monoclinic Ga2O3, point defect Sr_Ga, charge +1, spin 1, on the Ga site with 6 O at a mean 2.00 Å, about Cs symmetry, nucleus: Ga with 6 O at 1.93 to 2.08 Å, 4.11 Å from the atom with the most spin, mean of 2 alike
functional: HSE
remark: a lower, rearranged state exists; the isotropic part lacks core polarization
Fermi contact term for ⁶⁹Ga: -16.0 MHz
dipolar hyperfine coupling T(⁶⁹Ga) (A∥ = A_iso + 2T): 1.11 MHz

wurtzite GaN (P6_3mc), F_N-Mg_Ga associate, charge 0, spin 1/2, about C1 symmetry, nucleus: Ga with 4 N at 1.94 to 1.95 Å, 3.15 Å from the atom with the most spin
functional: r2SCAN on HSE06 geometries
remark: this charge is never the stable one; the isotropic part lacks core polarization; in a test radical the isotropic part was over 25% off the all-electron value
Fermi contact term for ⁶⁹Ga: 79.6 MHz
dipolar hyperfine coupling T(⁶⁹Ga) (A∥ = A_iso + 2T): 3.32 MHz

3C-GaP, N_P-O_P associate, charge 0, spin 1/2, about Cs symmetry, nucleus: Ga with 1 N at 2.02 Å and 3 P at 2.38 to 2.40 Å, 3.35 Å from the atom with the most spin
functional: DD-PBE0 on HSE06 geometries
remark: the isotropic part lacks core polarization
Fermi contact term for ⁶⁹Ga: 105 MHz
dipolar hyperfine coupling T(⁶⁹Ga) (A∥ = A_iso + 2T): 4.75 MHz